Neutral Li in an interstitial position in tetragonal AgNaSe in P4/nmm (24-atom cell) was studied in DFT (PBE), where its computed gap between filled and empty levels equals 0.000 eV.

Within B3LYP, vanadium incorporated on the Zr sublattice in tetragonal ordered Ba0.5Sr0.5Zr0.5Ti0.5O3 in P42/m (1 in 4) is found to have a computed gap between filled and empty levels of 3.026 eV, a net spin moment of the cell of 1 μB and a largest spin moment on one atom of 0.757 μB.

Within PBE0, Ag substituting for Mg (site 2 of 2) in MgTiGeO5 in Amm2 (1 in 6) is found to have a computed gap between filled and empty levels of 2.849 eV, a net spin moment of the cell of 1 μB and a largest spin moment on one atom of 0.510 μB.

A neutral P vacancy (site 4 of 4) in Al6P4AsSb in Cm (36-atom cell) was studied in DFT (PBE), where its computed gap between filled and empty levels equals 0.000 eV.

F substituting for O in delafossite CuInO2 in R-3m (1 in 14) was studied in DFT (PBE), where its computed gap between filled and empty levels equals 0.000 eV.

Within DFT (PBEsol), neutral In on the Ga site (next to 4 As) in trigonal Ga2InNAs2 in P3m1 (24-atom cell) is found to have a computed gap between filled and empty levels of 0.000 eV.

Within RPBE, a neutral Te vacancy (site 2 of 3) in rhombohedral Mg7SeTe6 in R-3m (42-atom cell) is found to have a computed gap between filled and empty levels of 0.000 eV.

Within DFT (PBEsol), Li incorporated on the Sn sublattice (next to 4 S and 2 Se) in monoclinic Sn3Pb3S5Se in Cm (11.1% Li) is found to have a computed gap between filled and empty levels of 0.000 eV.